First-principles data

NaCa2TcH6 [Fm-3m]; DFT (r2SCAN); average Bader charge of Na: 0.80 e; average Bader charge of Ca: 1.47 e; average Bader charge of Tc: 0.10 e; average Bader charge of H: -0.64 e